First-principles data

low-density amorphous structure of InGaZnO₄ at 5.24 grams per cubic centimetre, O atom (bonded to 2 In, 1 Ga and 1 Zn; 3.39 Å from the defect) at interstitial H (charge -1; as a hydroxyl; nearest metals Zn at 2.7 Å, In at 2.7 Å, Ga at 3.0 Å, Ga at 3.1 Å and In at 3.2 Å) by DFT-r2SCAN (remark: not checked against measurements; a learned potential made the glass; metals trap two of the electrons, and in HSE06 such forms are almost never as stable as charge +1; includes a lasting rearrangement of the glass; without the cell's charged background, about 0.2 eV higher per unit of positive charge; with the core hole its sign may differ) -> initial-state O 1s binding-energy shift (relative to its element's mean in the defect-free film) 0.10 eV, initial-state O 1s binding-energy shift (relative to the same atom without the defect) 0.02 eV
amorphous Al₂O₃ with 7.2 OH per 100 Å² of surface, reaction [C2H5O]* + MoF6 → F* + [C2H5O]MoF5 at a full inhibitor layer of ethanol (bound by EtOH + OH* → C2H5O* + H2O; 5.4 per nm²), 1.11 nm² periodic slab, gas held at 10 Pa by transition-state theory on r2SCAN+rVV10 (remark: not checked against measurements; a higher saddle may lie on the way; from a constrained structure, not a true saddle; one patch of a glass that a learned potential made; the slab has a lower form; with estimated vibrations) -> log10 of the net rate per site in s⁻¹, ignoring competing reactions (250 °C) 2.6, log10 of the net rate per site in s⁻¹, ignoring competing reactions (400 °C) 1.7, log10 of the net rate per site in s⁻¹, ignoring competing reactions (550 °C) 1.2
α-cristobalite SiO₂(101) surface with 4.9 single silanol groups per nm², band of the Si-C stretch of CH3 bonded to Si (mixed with the skeletal bend at Si bonded to C, two N and O; one mode per cell) at the reacting site after the step O-H* + SiMe2(NMe2)2 → O-SiMe(NMe2)2* + CH4, 1.6 nm² surface cell by DFT-PBEsol (remark: the product may have lower forms) -> mean length of the stretching bonds 1.858 Å
CoSi [P2₁3, cubic], unsupported (100) film with a thickness of 1.75 nm, made, 32 atomic layers, both surfaces Co/Si-terminated and cleaved 1.32 Å above the next Co/Si layer by PBEsol on rescaled r2SCAN geometries (remark: functionals differ widely on its moments) -> density of states at the Fermi level 0.446 states/(eV atom)
Si(001)-(2×1):H surface, apart from the reacting sites, reaction Ge2H6(g) → Ge2H5* + H* (dissociative adsorption) at neighbouring atoms of two dimers in one row (bare Si and bare Si), 2.36 nm² supercell by r2SCAN+rVV10 (remark: the saddle may be that of another motion) -> Ge-Si distance at the transition state (a bond that the reaction forms) 3.46 Å, H-Si distance at the transition state (a bond that the reaction forms) 1.71 Å, Ge-H distance at the transition state (a bond that the reaction breaks) 1.71 Å, lower bound on the transition state's imaginary frequency 31 cm-1
the reaction Ru(Me-amd)2(CO)2* → Ru(CH3NC(CH3)NCH2)(Me-amd)(CO)2* + H* on Ru(10-15), Me-amd: N,N'-dimethylacetamidinate by r2SCAN+rVV10//rev-vdW-DF2 (remark: this method puts whole depositions too far uphill) -> reaction energy (each species adsorbed separately) -0.34 eV
interstitial H in amorphous Ga-Zn oxide (Ga:Zn = 1:1), Fermi level at the conduction band minimum, against ½H2 by HISS (remark: a learned potential made the glass; the activation energy is too high, to judge by measurements) -> standard deviation over samples of the lowest formation energy plus long-range migration barrier (charge +1) 0.07 eV
isolated ruthenium adatom on an unsupported 2H-MoSe₂ monolayer by r2SCAN+rVV10 (remark: the same atoms are lower as another defect; such values missed their lab check) -> transition level above valence band (+1/0) 0.39 eV, transition level below conduction band (+1/0) 1.18 eV, transition level relative to the vacuum level (+1/0) -5.19 eV, transition level above valence band (0/-1) 1.45 eV, transition level below conduction band (0/-1) 0.12 eV, transition level relative to the vacuum level (0/-1) -4.13 eV
clean Mo(110) surface, reaction [C5H7O2]* + Mo(cht)(CO)3 → [C5H7O2]Mo(cht)(CO)2* + CO (Mo(cht)(CO)3 = tricarbonyl(cycloheptatriene)molybdenum) at a full inhibitor layer of acetylacetone (enol) (bound by Hacac → C5H7O2* + ½ H2; 3.3 per nm²), 1.54 nm² periodic slab, gas held at 10 Pa by transition-state theory on rev-vdW-DF2//r2SCAN+rVV10 (remark: not checked against measurements; an unconfirmed saddle; with estimated vibrations) -> Arrhenius activation energy of the reaction from the adsorbed state (250 °C) 2.10 eV, log10 of the rate constant of the reaction from the adsorbed state in s⁻¹ (250 °C) -10.5, log10 of the reverse rate constant in s⁻¹ (250 °C) 11.5, log10 of the reaction probability per collision (250 °C) -24.0
monoclinic HfO₂, space group P21/c, doped with magnesium (3.12% of cation sites) and containing 1.56% compensating oxygen vacancies, in-plane cell vectors of the polar phase's (001) plane scaled by -3% biaxial strain, own orientation of lowest energy, one special quasi-random Hf₃₁MgO₆₃ cell by HSE06 on r2SCAN+rVV10 geometries (remark: not checked against measurements) -> energy relative to the polar Pca21 film -54.5 meV per formula unit
vacuum-separated Hf₀.₅Zr₀.₅O₂ (110) slab containing 7 cation planes and constructed from the tetragonal structure (space group P42/nmc), Miller indices referred to a 3.6 × 3.6 × 5.2 Å cell, alternating Hf and Zr planes, clean surface by LDA on r2SCAN+rVV10 geometries (remark: not checked against measurements; the film left that phase as it relaxed, and what it became depends on the search) -> excess energy per surface area (mean of both faces, relative to the crystal) 1.647 J/m², energy relative to the bulk monoclinic (P21/c) phase 469.9 meV per cation, magnitude of the difference between its faces' vacuum levels 0.09 eV
polar orthorhombic (Pca21) HfO2 with Lu on 6.25% of the cation sites and Ta on 6.25% of the cation sites, stress-free, one quasi-random Hf28Lu2Ta2O64 cell by DFT-HSE06 (remark: not checked against measurements) -> computed band gap (counting any defect levels) 5.42 eV
Si (Fd-3m) doped with 0.463 at.% substitutional In (2.3×10²⁰ cm⁻³), periodically doped with neutral impurities, r2SCAN cell parameters from before doping, excluding SOC by LAK on r2SCAN geometries (remark: not checked against measurements) -> number of free holes per dopant 1
homogeneous gas reaction in which GeCl₄ and Al(CH₃)₃ swap ligands to yield GeCl₃CH₃ and Al(CH₃)₂Cl by transition-state theory with Eckart tunneling on PBE0-D3(BJ)//ωB97X-D3(BJ) (remark: not checked against measurements) -> log10 of the rate constant in cm³ molecule⁻¹ s⁻¹ (100 °C, high-pressure limit) -21.2, log10 of the rate constant in cm³ molecule⁻¹ s⁻¹ (200 °C, high-pressure limit) -19.9, log10 of the rate constant in cm³ molecule⁻¹ s⁻¹ (300 °C, high-pressure limit) -19.0, log10 of the rate constant in cm³ molecule⁻¹ s⁻¹ (400 °C, high-pressure limit) -18.3
borophosphosilicate glass (BPSG) with 3 B and 2 P atoms per 14 Si atoms (Si₂₈B₆P₄O₇₅ cell), reaction B-O + HCl → B-Cl + H-O of one molecule with one B-O bond, at the transition state for a representative 1.38 Å B–O bond, attacked B coordinated by 3 O, leaving O by 1 B and 1 P at 142° to the bond by r2SCAN+rVV10 (remark: the glass is a bond-switching model) -> imaginary wavenumber with the rest of the glass held still 393 cm-1, distance from the attacked B to the leaving O 1.55 Å, distance from the attacked B to the molecule's Cl 2.31 Å, distance from the molecule's Cl to the transferred H 1.75 Å, distance from the leaving O to the transferred H 1.09 Å
clean Cu(111) surface, reaction HfCp(NMe2)3 → C11H22HfN3* + H* (by C-H scission; HfCp(NMe2)3 = (cyclopentadienyl)tris(dimethylamido)hafnium) at a full inhibitor layer of trichloro(propyl)silane (bound by Si(nPr)Cl3 → SiC3H7Cl2* + Cl*; 2.0 per nm²), surface cell area 1.48 nm² by r2SCAN+rVV10 (remark: not checked against measurements; a product has no bond to the surface, and might desorb; the inhibitors move aside, over an unknown barrier) -> reaction energy (from the separated reactants to the adsorbed products) -0.39 eV